DFT (r2SCAN) run on Rh2ZnIn2 in Immm finished: average partial charge on rhodium by Bader partitioning = -0.78 e, average partial charge on zinc by Bader partitioning = 0.34 e, average partial charge on indium by Bader partitioning = 0.61 e
r2SCAN+U run on Fr2Ti2O5 in C2/m, #12 finished: average partial charge on francium by Bader partitioning = 0.86 e, average partial charge on titanium by Bader partitioning = 2.28 e, average partial charge on oxygen by Bader partitioning = -1.26 e